First-principles data

compound  space group  system  theory  remark  result
Mn₆IrPd  P6̄m2  +0.8% [0001] uniaxial strain  PBEsol  -  D(E) averaged from about 0.2 eV below to about 0.2 eV above EF 0.775 states/eV per atom
SnPbZrNbO₆  Imm2  -  PBEsol  -  D(E) averaged from about 0.2 eV below to about 0.2 eV above EF 0.270 states/eV per atom
MgPt  P2₁3  biaxially strained by -1.5% in the (001) plane, cell otherwise fixed  PBE  -  D(E) averaged from about 0.2 eV below to about 0.2 eV above EF 0.402 states/eV per atom; strain energy Es 6.100 meV per atom; mean biaxial stress (tension positive) -4.105 GPa
Laves phase KBi₂  -  -  revPBE  doubtful  D(E) averaged from about 0.2 eV below to about 0.2 eV above EF 0.622 states/eV per atom
Mn₂PtNi₅  Pmmm  -1% [100] uniaxial strain  PBEsol  -  D(E) averaged from about 0.2 eV below to about 0.2 eV above EF 1.042 states/eV per atom; DOS spin polarization near EF 12.04 %; maximum site-projected spin moment 3.100 μ_B; strain energy Es 0.669 meV per atom; axial stress under uniaxial loading (tensile positive) -1.722 GPa
A15 V₃Pb  -  -  PBEsol  -  D(E) averaged from about 0.2 eV below to about 0.2 eV above EF 1.404 states/eV per atom
TaNbC₂  R3̄m  -  LAK  -  D(E) averaged from about 0.2 eV below to about 0.2 eV above EF 0.339 states/eV per atom
LiNi  Pm3̄m  -  PW91  doubtful  D(E) averaged from about 0.2 eV below to about 0.2 eV above EF 0.777 states/eV per atom